{"compound": "amorphous InGaZnO4 of low density (5.53 g/cm³)", "system": "Zn atom (bonded to 4 O at 1.94 to 2.16 Å), defect-free, quenched sample 4", "method": "r²SCAN with semicore states", "remark": "such values missed their lab check; a learned potential made the glass", "electric quadrupole interaction constant C_Q(⁶⁷Zn) [MHz]": -22.7}